* Ba2MgSn6 in P-3m1, trigonal: v2-sregTM (remark: doubtful) N(E) within ~0.2 eV of E_F 0.447 states/eV per atom
* TaNb2Mo3 in Cmmm, orthorhombic: r2SCAN+rVV10 N(E) within ~0.2 eV of E_F 0.654 states/eV per atom
* Mn3Sn(0001) surface in P6_3/mmc, hexagonal, 8.5 Å film: DFT-r2SCAN N(E) within ~0.2 eV of E_F 0.881 states/eV per atom, degree of spin polarisation around E_F -43.53 %, largest on-site spin moment 3.604 μB
* La2Au(001) surface in Pnma, orthorhombic, 14.1 Å film: SG4 N(E) within ~0.2 eV of E_F 1.172 states/eV per atom
* SrMoNiP2(100) surface in I-4m2, tetragonal, 7.8 Å film: TM N(E) within ~0.2 eV of E_F 0.532 states/eV per atom
* V3W2Mo3 in Immm, orthorhombic: DFT-HSE06 N(E) within ~0.2 eV of E_F 0.456 states/eV per atom
* Ni7GaP2 in I4/mmm, (100) surface, 3.6 Å film: r2SCAN+rVV10 N(E) within ~0.2 eV of E_F 0.852 states/eV per atom
* Co5Ga6(001) surface in Immm, orthorhombic, 12.0 Å film: DFT-HSE06 N(E) within ~0.2 eV of E_F 0.267 states/eV per atom
* Hf3SnSe6Te2 in Cm, monoclinic, two-dimensional crystal, 2 layers: BEEF-vdW N(E) within ~0.2 eV of E_F 0.184 states/eV per atom
* Hf2CoGe2(100) surface in P4/mbm, tetragonal, 9.3 Å film: r2SCAN+rVV10 N(E) within ~0.2 eV of E_F 0.376 states/eV per atom
* Y4Ru2Ag, slab model of the (0001) surface, about 8 Å thick (on the ordered crystal's own axes), with La for the outermost Y: DFT-PBEsol N(E) within ~0.2 eV of E_F 0.538 states/eV per atom
* MgNi2Al(110) surface in Fm-3m, cubic, 6.2 Å film: DFT-HSE06 N(E) within ~0.2 eV of E_F 0.433 states/eV per atom
* AuAl(001) surface in P4/nmm, tetragonal, 10.5 Å film: DFT-HSE06 (remark: doubtful) N(E) within ~0.2 eV of E_F 0.187 states/eV per atom
* Mg4In3 in P63/m, (0001) surface, 10.6 Å film: DFT-PBEsol (remark: doubtful) N(E) within ~0.2 eV of E_F 0.307 states/eV per atom
* ScNiAl2(001) surface in Cmcm, orthorhombic, 13.3 Å film: GAM N(E) within ~0.2 eV of E_F 0.645 states/eV per atom
* Sr4Mg5La in P4/mmm: vdW-DF N(E) within ~0.2 eV of E_F 0.874 states/eV per atom